Computed values

| crystal | space group | functional | volume [Å³/atom] |
|---|---|---|---|
| TaNb2V2Mo | Cmmm | PBEsol | 15.7 |